Computed values

compound  space group  case  theory  result
Ca5Si2N6  C2/c  -  r2SCAN  shear modulus 52 GPa; Young's modulus 135 GPa
Al5Si  Cmmm  -  r2SCAN  density 2.91 g/cm³; energy above competing phases 96 meV/atom; cohesive energy 3.68 eV/atom; states at Fermi level 0.36 per eV per atom
Ca2Ni9Ga  Cmmm  (111) facet  r2SCAN  surface energy 1.8 J/m²
CoC2N4H2  Pnnm  -  HSE06  calculated least direct gap 3.41 eV
BiSeS5  P1  -  HSE06  calculated band gap 2.0 eV
Fe3Zn2  P-1  -  r2SCAN  formation energy 0.0 eV per atom
Ba3Ta2O7  I4/mmm  neutral O vacancy, O-rich  r2SCAN  formation energy 6.4 eV
Cu3AsSe4  I-42m  (102) facet  RPBE  adsorption energy of H by RPBE -0.17 eV; adsorption energy of CH3 by RPBE 0.53 eV; adsorption energy of H less that of CH3 by RPBE -0.70 eV